First-principles data

hydroxylated α-cristobalite SiO2(101) (single silanols, 4.9 OH/nm²), band of the O-H stretch of weakly hydrogen-bonded OH bonded to Si (one mode per cell) at the reacting site before the step O-MoOCl3* + H2S → O-MoOCl2(SH)* + HCl (earlier: MoOCl4 binds at O-H and loses Cl as HCl), A_cell = 1.6 nm² by PBEsol (remark: such values missed their lab check in r2SCAN+rVV10) -> band position (harmonic approximation) 3668 cm^-1
H-terminated Si(100)-(2×1) with one H per dimer atom, reaction Si-H* + VOCl3 → Si-VOCl2* + HCl (ligand exchange on a hydrogen-ended surface), lateral cell area of 1.18 nm² by r²SCAN+rVV10 -> change in activation energy on including ZPE, with the adsorbed state as the initial state -0.09 eV, zero-point energy correction to the transition-state energy relative to the separated reactants -0.08 eV, zero-point vibrational energy (ZPVE) correction to the adsorption energy of the reactant before it reacts 0.01 eV, zero-point vibrational contribution to the energy of reaction, from isolated reactants to isolated products -0.05 eV